First-principles data

Calculations on MoONCl2/β-Mo2N(001) (mixed Mo/N termination) with RPBE//rev-vdW-DF2 (remark: the same calculation in rev-vdW-DF2 missed its lab check) yield an E_f [Mo(s)/HCl(g)/NH3(g)/H2O(g)/H2(g) references] of -3.06 eV.
With optB88-vdW//rev-vdW-DF2, we obtain for CC(O)CHCO adsorbed on Rh(211) (remark: the same calculation in rev-vdW-DF2 missed its lab check) a formation energy taking CH4(g), H2O(g) and H2(g) as reference states of 4.77 eV.